DFT results

formula & space group & functional & mean atomic volume [Å3/atom] \\
\hline
Sc2Zn6Sn3 & P-62m & r²SCAN & 19.4 \\
TbBe3P3 & R-3 & r²SCAN & 16.4 \\
Rb2KNpCl8 & P2/m & r2SCAN+rVV10 & 32.9 \\
Mg6PtCu5 & Cmmm & r²SCAN & 15.2 \\